Calculated properties

When orthorhombic Hf$_{2}$Zr$_{3}$Al (space group Pmc2$_{1}$) is calculated with r2SCAN meta-GGA, the nearest neighbours (Zr–Zr) is 2.97 Å, the nearest neighbours (Hf–Al) is 2.98 Å and the nearest neighbours (Hf–Zr) is 3.11 Å.
We ran r2SCAN meta-GGA on cubic LiLaPdSn (space group F-43m) and found that its mean electron effective mass is 0.48 m_e.
When Cs2DyPu2S6 (space group C2/m) is calculated with r2SCAN+rVV10, the formation energy is -2.0 eV/atom.
We ran r2SCAN+rVV10 on tetragonal Ba$_{2}$IBrF$_{2}$ (space group P4mm) and found that its energy above hull is 9 meV/atom, its cohesive energy is 4.87 eV/atom, its density is 5.33 g/cm³ and its formation energy with spin-orbit coupling is -3.343 eV/atom.
We ran r2SCAN+rVV10 on AuSb5 (space group C2/m) and found that its interband ε2 (3 eV) is 6.0 and its interband ε2 (5 eV) is 2.5.
When monoclinic NbRh (space group P2/m) is calculated with r2SCAN meta-GGA, the states at the Fermi level per eV per atom of its element (Nb 4d) is 1.22 and the states at the Fermi level per eV per atom of its element (Rh 4d) is 0.51.
We ran r2SCAN+rVV10 on hexagonal La$_{3}$RuBi (space group P6$_{3}$/mmc) (remark: metallic, and in good metals electrons carry most of the heat) and found that its bulk over shear modulus is 2.18, its longitudinal sound speed is 2.97 km/s, its transverse sound speed is 1.58 km/s, its mean sound speed is 1.77 km/s, its Debye temperature is 170 K and its minimum lattice thermal conductivity is 0.35 W/(m K).
We ran HSE06 hybrid DFT on trigonal Ba$_{3}$Fe$_{2}$NpO$_{9}$ (space group P-3m1) and found that its sizes of the largest moments within atomic spheres (Fe) is 3.93 μB and its sizes of the largest moments within atomic spheres (Np) is 1.17 μB.
We ran r2SCAN meta-GGA on Nb2MnSi3 (space group P63/mmc) and found that its field gradient Vzz (Nb) is -2.69 ×10²¹ V/m², its field gradient's asymmetry (Nb) is 0.00, its quadrupole coupling size (Nb) is 20.8 MHz, its highest NQR line (Nb) is 3.46 MHz, its field gradient Vzz (Mn) is -4.28 ×10²¹ V/m² and its field gradient's asymmetry (Mn) is 0.00.
When orthorhombic CsBiCdTe$_{3}$ (space group Cmcm) is calculated with r2SCAN+rVV10, the mean Bader charge (Cs) is 0.78 e, the mean Bader charge (Bi) is 0.87 e, the mean Bader charge (Cd) is 0.52 e and the mean Bader charge (Te) is -0.72 e.
We ran r2SCAN+rVV10 on tetragonal La$_{2}$NiSb$_{4}$ (space group P-4m2) and found that its absorption of a small sphere in water (400 to 700 nm) is 20 μm²/μm³ and its absorption of a small sphere in water (700 to 1350 nm) is 5.4 μm²/μm³.
We ran r2SCAN+rVV10 on monoclinic Cs$_{2}$Cd$_{2}$Te$_{2}$Se (space group C2/m) and found that its electron density of states mass is 1.0 m_e, its effective density of conduction states at 300 K is 2.6e+19 per cm³, its distance to the next conduction band is 0.63 eV, its hole mass is 1.0 m_e, its hole density of states mass is 1.8 m_e and its effective density of valence states at 300 K is 5.9e+19 per cm³.